DFT results

DFT (PBE) gives Al2InGaTe4 (I222) a volume of 30.2 Å³/atom. DFT-LDA gives a neutral S interstitial in ZnS (#8) (30-site supercell, μ_Zn at the Zn-rich limit) (remark: doubtful: it includes the strain energy of another functional's geometry) a formation energy of 3.55 eV. DFT (PBE) gives ScAl$_3$N$_4$ (#221) a theoretical band gap of 2.13 eV. DFT (PBE) gives a (10$\bar{1}$0) thin film of Ti (~10 Å thick, outermost Ti replaced by Al) a density of states within about 0.2 eV of the Fermi level of 1.258 states/eV per atom. DFT (PBE) gives a neutral vacant O site (site 2 of 2) in SiO$_2$ (#182) (supercell of 36 atoms) a mean outward shift of the defect site's first shell of neighbours of -0.357 Å and a largest shift of a host atom of 0.357 Å. DFT (PBE) predicts that a neutral Ge antisite on the Sn site in SnSi$_2$Ge$_3$ (#156) (supercell of 24 atoms) has a density of states within about 0.4 eV of the Fermi level of 0.074 states/eV per atom. DFT-LDA predicts that the (110) surface of Pb2TeSe (Pmc21) (9.6 Å film) (remark: doubtful: it includes the strain energy of another functional's geometry) has a surface energy of 0.27 J/m2. DFT (PBE) gives the (0001) surface plane of C40 TaSi$_2$ (11.0 Å thin film) a theoretical band gap of 0.00 eV. In experiments on bulk TaSi2 (P6222), the band gap is 0 eV (a metal, no gap). DFT (PBEsol) gives Cu replacing Co (next to 4 Co, 4 Fe and 4 Ni) in MnFeCo$_3$Ni$_3$ (#115) (with 16.7% copper) a lattice constant a of 3.529 Å, a lattice constant c of 6.880 Å, a mean distance from the doped site to its 12 nearest neighbours of 2.466 Å and a change in volume per atom of 1.036 %. r2SCAN meta-GGA gives the (110) surface of Ti2ZrCN2 (I4mm) (8.7 Å film) a work function of 2.76 eV. DFT (PBEsol) predicts that the (001) surface of Co (Fm-3m) (5.2 Å film) has a net magnetic moment of 1.76 μB/atom. DFT (PBE) predicts that the (100) surface of CuSe2 (Pnnm) (12.7 Å film) has a surface energy of 0.36 J/m2. DFT (PBE) predicts that the (100) surface plane of GaAl (#39) (9.1 Å thin film) has a surface energy of 0.61 J/m2. DFT (PBE) gives the (100) surface plane of CsTlP$_2$S$_6$ (#44) (7.1 Å thin film) (remark: doubtful: it includes the strain energy of another functional's geometry) a surface energy of 0.08 J/m2. r2SCAN meta-GGA gives the (010) surface plane of TaNbO$_5$ (#11) (9.6 Å thin film) an electron affinity of 3.93 eV. DFT-LDA gives the (110) surface plane of Hf$_2$CN (#123) (9.1 Å thin film) a density of states within about 0.2 eV of the Fermi level of 0.190 states/eV per atom. DFT-LDA gives a neutral Fe antisite on the Mn site in MnFe (#221) (supercell of 32 atoms) a density of states within about 0.4 eV of the Fermi level of 1.404 states/eV per atom, a spin polarisation near the Fermi level of 43.92 %, a net spin moment of the cell of 46.99 μB and a largest spin moment on one atom of 1.988 μB. DFT (PBEsol) predicts that the (110) surface plane of CoTi (#221) (12.5 Å thin film) has a surface energy of 1.99 J/m2. mBJ gives Co replacing Os in SrCaOsH$_6$ (#216) (1-in-4 replacement) a net spin moment of the cell of 1 μB and a largest spin moment on one atom of 0.686 μB. DFT (PBE) predicts that Hf$_2$Zr$_2$Si$_4$Se$_3$S (#107) has a volume of 18.5 Å³/atom. PBEsol+D3(BJ) gives the (010) surface plane of In$_2$AlPAs$_2$ (#8) (8.4 Å thin film) a theoretical band gap of 1.30 eV. PBE0 predicts that NaSc3HgSb2As2 (Cmm2) (remark: doubtful: it includes the strain energy of another functional's geometry) has an energy of mixing from NaSc3HgSb4 and NaSc3HgAs4 in the P-43m structure of 2.220 meV/atom. r2SCAN meta-GGA gives Na$_2$ZnHfO$_4$ (#12) a theoretical smallest direct gap of 3.968 eV. DFT (PBE) predicts that SrCuO2 (Cmcm) has a volume of 14.8 Å³/atom.